Simulation summary

r2SCAN+rVV10 gives the TaN-ended TaN(10−11) (tungsten carbide type)/Ni(001) interface a reversible work per unit area to separate the interface into two free surfaces of 4.04 J/m^2, a Wad (capped at 2γ_metal) of 4.04 J/m^2, a wetting angle of 67.3 degrees and an interlayer distance at the interface of 1.86 Å.

r2SCAN gives Er2MgGa2 (space group P4/mbm) (remark: 4f moments left out) a magnetic moment per atom of 0.00 μB/atom.

r2SCAN+rVV10 predicts that a hexagonal AlB2(0001)/spinel ZnRh2O4(111) junction has a minimum atom–atom distance between film and substrate of 1.82 Å and a dipole-induced potential shift at the interface of 0.952 eV.

r2SCAN predicts that a stack with a mixed oxide of uranium (75%) and strontium (25%) between amorphous SiO2 and amorphous HfO2 (remark: a learned potential made the glass) has an added stack thickness Δt of 3.75 Å and a formation energy per cation from the crystalline oxide of -0.168 eV.

r2SCAN+rVV10 gives Cmcm SrSn(010) on Cmc21 BaMgF4(010) (remark: this method failed a lab check: work of separation) a work per unit area to separate the interface into two free surfaces of 0.408 J/m^2.

r2SCAN+rVV10 predicts that Pd(001) on Ta2O5(111) (B-type pentoxide structure) (remark: this method failed a lab check: a work of adhesion's change between two substrates) has a reversible work per unit area to separate the interface into two free surfaces of 1.14 J/m^2, a Wad (capped at 2γ_metal) of 1.14 J/m^2 and a wetting angle of 117 degrees.

r2SCAN+rVV10 with HSE06 band edges predicts that phosphorene monolayer on a W(110) electrode (remark: the sheet didn't stay whole; this method failed a lab check: a barrier's change between two contacts, against spectra) has a Schottky barrier Φn of 0.573 eV and a Schottky barrier Φp of 0.944 eV.

r2SCAN+rVV10 with HSE06 band edges gives a film of cubic PbS(110) on monoclinic BaBiO3(010), coincidence cell 3 a valence-band offset (film minus the substrate) of 0.539 eV and a conduction-band offset (film minus the substrate) of 0.394 eV.

r2SCAN+rVV10 gives Cmce BaB2Se6(001) on I-42d MgGeP2(110) a work per unit area to separate the interface into two free surfaces of 0.254 J/m^2, a minimum atom–atom distance between film and substrate of 2.81 Å and a dipole-induced potential shift at the interface of 0.384 eV.

r2SCAN+rVV10 with HSE06 band edges predicts that P4/nmm LaOBr(001) on Fm-3m CaS(100), fit 2 has a valence-band offset (film minus the substrate) of -2.20 eV and a conduction-band offset (film minus the substrate) of -0.568 eV.

r2SCAN gives YNi2Al5 (space group Immm) an adhesion work on the Mg(0001) surface (r2SCAN meta-GGA) of 1.57 J/m^2, an interface energy γ_int with the (0001) face of magnesium from r²SCAN of 0.49 J/m^2 and a wetting ratio with the magnesium (0001) surface calculated using the r²SCAN meta-GGA of 1.281.

r2SCAN+rVV10 predicts that Pm-3m CuAu3(100) on P4/nmm BiOF(001) has a minimum atom–atom distance between film and substrate of 2.04 Å and a dipole-induced potential shift at the interface of 0.725 eV.

r2SCAN+rVV10 with HSE06 band edges gives a film of tetragonal Cs2HgO2(001) on hexagonal MoSe2(0001) a valence-band offset (film minus the substrate) of 0.368 eV and a conduction-band offset (film minus the substrate) of 2.37 eV.

r2SCAN predicts that an amorphous SiO2–HfO2 dielectric stack incorporating an interlayer of barium oxide (remark: a learned potential made the glass) has a gate threshold voltage shift of -1.33 V, an added stack thickness Δt of 3.11 Å and a formation energy per cation from the crystalline oxide of -1.42 eV.

r2SCAN gives amorphous P0.8La0.2O2.3 on 4H-SiC (remark: a learned potential made the glass) a mass density of the insulator of 2.72 g/cc and an optical dielectric constant of the insulator of 2.27.

r2SCAN+rVV10 predicts that a cubic HfPdSn(100)/rhombohedral AgScO2(01-12) junction has a work per unit area to separate the interface into two free surfaces of 1.84 J/m^2, a minimum atom–atom distance between film and substrate of 1.93 Å and a dipole-induced potential shift at the interface of 0.810 eV.

r2SCAN+rVV10 with HSE06 band edges predicts that rock-salt ThP(100) on top of cubic Ag3PO4(100) (remark: this method failed a lab check: a barrier's change between two metals on one substrate) has a Schottky barrier Φn of 0.231 eV and a Schottky barrier Φp of 1.54 eV.

HSE06 with r2SCAN's spin-orbit shift predicts that monolayer MgAl2S4 stacked on monolayer SnS2 has a computed bandgap of the bottom layer of 2.46 eV and a computed bandgap of the top layer of 3.02 eV.

r2SCAN+rVV10 gives Pna21 MgGeN2(100) on R-3m RbLaO2(0001) a work per unit area to separate the interface into two free surfaces of 0.300 J/m^2, a minimum atom–atom distance between film and substrate of 3.15 Å and a dipole-induced potential shift at the interface of 2.06 eV.

HSE06 + SOC gives the In0.0625Ga0.9375N/In0.25Al0.1875Ga0.5625N heterojunction on a (10−10) GaN substrate a conduction-band offset (second layer minus the first layer) of -0.252 eV and a computed bandgap of the first layer of 2.99 eV.

r2SCAN+rVV10 with HSE06 band edges predicts that HfSe2 monolayer on a VS2 electrode (remark: this method failed a lab check: a barrier's change between two contacts, against spectra) has a Schottky barrier Φn of 0.767 eV and a Schottky barrier Φp of 0.369 eV.

r2SCAN+rVV10 with HSE06 band edges gives a film of cubic InAs(110) on cubic PbSe(110) a valence-band offset (film minus the substrate) of -0.0904 eV and a conduction-band offset (film minus the substrate) of -0.110 eV.

HSE06 with r2SCAN's spin-orbit shift gives monolayer ZnPS3 stacked on monolayer HfS2 a computed bandgap of the bottom layer of 2.01 eV and a computed bandgap of the top layer of 3.43 eV.

r2SCAN+rVV10 predicts that Fddd TiGe2(010) on I4/mmm TiH2(112), fit 3 has a work per unit area to separate the interface into two free surfaces of 1.62 J/m^2, a minimum atom–atom distance between film and substrate of 2.34 Å and a V_CPD of 1.34 eV.

r2SCAN gives the Mo3Ta/a-SiO2 interface (remark: a learned potential made the glass) an effective work function (EWF) of 3.97 eV, a vacuum WF of the gate electrode with the dielectric removed of 4.03 eV and an unrelaxed work of separation of 1.92 J/m^2.

r2SCAN+rVV10 predicts that a C15 YPt2(111)/fcc Cu(111) junction, coincidence cell 4 has a work per unit area to separate the interface into two free surfaces of 3.08 J/m^2, a minimum atom–atom distance between film and substrate of 2.46 Å and a V_CPD of 0.0467 eV.

r2SCAN+rVV10 with HSE06 band edges predicts that a film of tetragonal NdOBr(001) on rock-salt MgO(100) (remark: 4f levels left out) has a valence-band offset (film minus the substrate) of -1.73 eV and a conduction-band offset (film minus the substrate) of -2.93 eV.

r2SCAN+rVV10 gives Al2BiSb (space group I-42d) a theoretical density of 5.24 g/cc and an energy of cohesion of 3.31 eV/atom.

r2SCAN+rVV10 with HSE06 band edges gives a film of hexagonal BeO(10-10) on half-Heusler NbFeSb(100) a valence-band offset (film minus the substrate) of -4.32 eV and a conduction-band offset (film minus the substrate) of 4.02 eV.

r2SCAN+rVV10 with HSE06 band edges gives Cmcm NiB(010) on R-3 BaSnF6(11-20) (remark: this method failed a lab check: a barrier's change between two metals on one substrate) a Schottky barrier Φn of 1.44 eV and a Schottky barrier Φp of 6.31 eV.

r2SCAN predicts that the (105) surface plane of CaZr2Ir2 (space group #139) has a workfunction of 3.21 eV.

r2SCAN+rVV10 predicts that R-3m PtCoO2(01-12) on P63cm YInO3(11-20) (remark: this method failed a lab check: work of separation) has a work per unit area to separate the interface into two free surfaces of 1.17 J/m^2.